DFT results

BaBiO5As (P-1), p-type conduction by r²SCAN+SOC → Seebeck coefficient at 600 K (doping 1e+18 per cm³) 724 μV/K, Seebeck coefficient at 600 K (doping 1e+19 per cm³) 525 μV/K, Seebeck coefficient at 600 K (doping 1e+20 per cm³) 328 μV/K, Seebeck coefficient at 600 K (doping 1e+21 per cm³) 140 μV/K
C12H12Br2CdN2O2 (P-1), conduction electrons by HSE06+SOC → Seebeck coefficient at 600 K (doping 1e+18 per cm³) -676 μV/K, Seebeck coefficient at 600 K (doping 1e+19 per cm³) -478 μV/K, Seebeck coefficient at 600 K (doping 1e+20 per cm³) -280 μV/K, Seebeck coefficient at 600 K (doping 1e+21 per cm³) -85 μV/K
Cu2HgSiSe2S2 (C2), holes by r²SCAN+SOC (remark: The undoped crystal's own electrons and holes change the coefficient by 10 μV/K or more up to 10¹⁸ per cm³ at 600 K and up to 10¹⁹ at 900 K, and the second set's often at heavier doping and lower temperature too. Those values, of which some even have their sign reversed, hang on the gap, and on giving electrons and holes the same relaxation time. r2SCAN usually makes a gap too narrow. HSE06 gives these bands a gap of 1.19 eV) → Seebeck coefficient at 600 K (doping 1e+18 per cm³) 229 μV/K, Seebeck coefficient at 600 K (doping 1e+19 per cm³) 489 μV/K, Seebeck coefficient at 600 K (doping 1e+20 per cm³) 310 μV/K, Seebeck coefficient at 600 K (doping 1e+21 per cm³) 158 μV/K
Ag2Se (Pnma), conduction electrons by HSE06+SOC → Seebeck coefficient at 600 K (doping 1e+18 per cm³) -70 μV/K, Seebeck coefficient at 600 K (doping 1e+19 per cm³) -196 μV/K, Seebeck coefficient at 600 K (doping 1e+20 per cm³) -85 μV/K
Cu3K3As2 (R-3m), p-type conduction by r²SCAN+SOC (remark: The undoped crystal's own electrons and holes change the coefficient by 10 μV/K or more up to 10¹⁸ per cm³ at 900 K, and the second set's often at heavier doping and lower temperature too. Those values hang on the gap, and on giving electrons and holes the same relaxation time. r2SCAN usually makes a gap too narrow. HSE06 gives these bands a gap of 2.04 eV) → Seebeck coefficient at 600 K (doping 1e+18 per cm³) 730 μV/K, Seebeck coefficient at 600 K (doping 1e+19 per cm³) 532 μV/K, Seebeck coefficient at 600 K (doping 1e+20 per cm³) 340 μV/K, Seebeck coefficient at 600 K (doping 1e+21 per cm³) 170 μV/K
Ti3TeO8 (P1), p-type conduction by HSE06+SOC (remark: The holes are so heavy that they may hop rather than move in bands, which the calculation assumes) → Seebeck coefficient at 600 K (doping 1e+18 per cm³) 773 μV/K, Seebeck coefficient at 600 K (doping 1e+19 per cm³) 575 μV/K, Seebeck coefficient at 600 K (doping 1e+20 per cm³) 376 μV/K, Seebeck coefficient at 600 K (doping 1e+21 per cm³) 171 μV/K
PtAgAsS2 (Cmc21), p-type conduction by HSE06+SOC → Seebeck coefficient at 600 K (doping 1e+18 per cm³) 515 μV/K, Seebeck coefficient at 600 K (doping 1e+19 per cm³) 326 μV/K, Seebeck coefficient at 600 K (doping 1e+20 per cm³) 148 μV/K, Seebeck coefficient at 600 K (doping 1e+21 per cm³) 70 μV/K
ScNH3Br3 (P-1), p-type conduction by HSE06+SOC → Seebeck coefficient at 600 K (doping 1e+18 per cm³) 661 μV/K, Seebeck coefficient at 600 K (doping 1e+19 per cm³) 463 μV/K, Seebeck coefficient at 600 K (doping 1e+20 per cm³) 268 μV/K, Seebeck coefficient at 600 K (doping 1e+21 per cm³) 95 μV/K